Simulation summary

Compound, Case, Theory, Remark, In 3d XPS binding energy shift vs. the mean over In atoms in the defect-free film [eV]
amorphous InGaZnO₄, "In atom (with a share of the trapped electrons; neighbours O at 2.10, 2.16, 2.25 and 2.26 Å; nearest metal Ga at 2.63 Å; 1.86 Å from the defect) at an O vacancy (charge 0; the missing O was bonded to 2 In and 1 Ga; nearest metals Ga at 1.7 Å, In at 1.9 Å, In at 2.7 Å, In at 3.5 Å and In at 3.6 Å)", HSE06 ΔSCF on r2SCAN geometries, not checked against measurements; a learned potential made the glass, -0.71